Calculated properties

Ag on Si's site in 4H-SiC (space group P63mc) (4H polytype, charge -2, spin 1/2, on the hexagonal site of Si, about C1 symmetry, nucleus: C with 3 Si at 1.81 to 1.84 Å and 1 Ag at 2.15 Å, with the most spin) was studied in PBEsol on HSE06 geometries, where its A_iso(¹³C) equals 24.0 MHz, its axial component b of the carbon-13 hyperfine tensor (A∥ = a + 2b) equals 24.9 MHz and its local spin population from Voronoi analysis equals 0.259 electrons. A defect pair of a B substitutional and a B substitutional in diamond (carbon) (charge -1, spin 1/2, about D3d symmetry, nucleus: C with 4 C at 1.53 to 1.55 Å, 2.54 Å from the atom with the most spin, mean of 12 alike) was studied in DD-PBE0 on HSE06 geometries, where its A_iso(¹³C) equals -0.09 MHz, its axial component b of the carbon-13 hyperfine tensor (A∥ = a + 2b) equals 0.58 MHz and its local spin population from Voronoi analysis equals 0.002 electrons.